Simulation summary

With r2SCAN ΔSCF on r2SCAN+rVV10 geometries, we obtain for a surface O atom (bonded to 2 Ti, and to Hf of the adsorbate; level with the adsorbate-free surface's top heavy atom; one of 3 alike) beside the adsorbed product of the step Hf(NMe2)3* → Hf(NMe2)2* + NMe2* (earlier: Hf(NMe2)4 dissociates at its bond to NMe2) on bare TiO2 anatase (101) surface (at a coverage of 0.86/nm²) (remark: its lab check passed, but had no case like this; the product may have lower forms) an O 1s binding energy (referenced to the vacuum level of the adsorbate-free surface, calibrated to one measured line) of 535.58 eV, an O 1s BE shift from the substrate signal of 0.00 eV, a ΔBE_initial(O 1s) vs. substrate peak of -0.18 eV and a core-hole screening contribution to the O 1s BE shift relative to the substrate signal of 0.18 eV.